compound, space group, case, functional, remark, result
ordered PbZr0.75Ti0.25O3, Pm, "V_O, Wyck. 1b, frac. coords. 0.11 0.5 0.43", DD-RSH-CAM, "further charges may be stable; The perfect crystal gains by a distortion that a defect or a carrier set off in another calculation, so it is probably unstable at 0 K, and these numbers are for the undistorted form", (2+/+) CTL below the CBM 1.05 eV; (+/0) CTL below the CBM 0.91 eV
Ca2VO4Cl, Pbcm, "Pm_Ca, 4c site (0.12, 0.25, 0)", r2SCAN with HSE06 band edges, further charges may be stable; 4f levels left out, (+/0) CTL below the CBM 0.94 eV
SnNb2O6, C2/c, "Cl on O's site, site 8f at 0.07 0.08 0.59", r2SCAN with HSE06 band edges, further charges may be stable, (+/0) CTL below the CBM 0.36 eV
Rb2Li2SiO4, P-1, "Li on Rb's site, site 2i at 0.29 0.73 0.02", r2SCAN with HSE06 band edges, -, (0/−) CTL below the CBM 0.11 eV
Sr2Hf3O8, C2/m, Hf_Sr, r2SCAN with HSE06 band edges, further charges may be stable, (−/2−) CTL below the CBM 0.40 eV; (2−/3−) CTL below the CBM 0.17 eV
moganite (silicon(IV) oxide), -, Cu_i, HSE06, -, (+/−) CTL below the CBM 1.71 eV
Ba4B2ON4, Cmce, "Eu_Ba, crystallographic site 8f, atomic coordinates (0, 0.19, 0.31)", r2SCAN with HSE06 band edges, further charges may be stable, (0/−) CTL below the CBM 0.17 eV
HfTiO4, P-1, "Cl on O's site, site 2i at 0.22 0.08 0.88", r2SCAN with HSE06 band edges, further charges may be stable, (+/0) CTL below the CBM 0.84 eV
BaSn2O3, C2/c, La_Ba, r2SCAN with HSE06 band edges, further charges may be stable, (+/0) CTL below the CBM 0.11 eV
InNbO4 (indium orthoniobate), C2/m, "V_O, 4i site at (0.13, 0, 0.99)", r2SCAN with HSE06 band edges, -, (0/−) CTL below the CBM 1.01 eV; (−/2−) CTL below the CBM 0.51 eV
ThNBr (thorium nitride bromide), P4/nmm, Nb_Th, r2SCAN+rVV10 with HSE06 band edges, -, (0/−) CTL below the CBM 0.25 eV
Sr2TaN3, Cmc21, W on Ta's site, r2SCAN with HSE06 band edges, further charges may be stable, (+/0) CTL below the CBM 0.55 eV
SrLaMgTaO6, Pc, Ti_Ta, DD-RSH-CAM, -, (−/2−) CTL below the CBM 1.56 eV
Sr2TeF2, I4/mmm, F_Te, r2SCAN with HSE06 band edges, -, (0/−) CTL below the CBM 0.15 eV
Pb(OH)I (lead hydroxide iodide), Pnma, Cl_O, r2SCAN with HSE06 band edges, -, (+/−) CTL below the CBM 1.57 eV
Sr2TiO(PO4)2, Cc, Nb_Ti, r2SCAN with HSE06 band edges, further charges may be stable, (+/0) CTL below the CBM 0.71 eV
AlTaO4, I41md, Ta on Al's site, r2SCAN with HSE06 band edges, -, (−/2−) CTL below the CBM 0.19 eV
CsNaTiO3, Cmcm, Ti_Na, r2SCAN with HSE06 band edges, -, (0/−) CTL below the CBM 0.37 eV
Na2PdP2O7, C2/c, H_i, r2SCAN with HSE06 band edges, -, (0/−) CTL below the CBM 1.07 eV
tetragonal lead(II) tellurite, -, vanadium on the Te site, DD-RSH-CAM, further charges may be stable, (+/0) CTL below the CBM 1.76 eV; (0/−) CTL below the CBM 0.79 eV
Ba4Ga2O7, P21/c, Ga_i, r2SCAN with HSE06 band edges, -, (2−/3−) CTL below the CBM 0.21 eV
HoTaO4, C2/c, "O vacancy, site 8f at 0.24 0.47 0.21", DD-RSH-CAM, 4f levels left out, (−/2−) CTL below the CBM 0.63 eV
α-NaFeO2-type SrHfN2, R-3m, Eu_Sr, r2SCAN with HSE06 band edges, -, (+/0) CTL below the CBM 0.34 eV
LaSbO4, P21/c, W on Sb's site, DD-RSH-CAM, -, (+/0) CTL below the CBM 1.75 eV; (0/−) CTL below the CBM 0.75 eV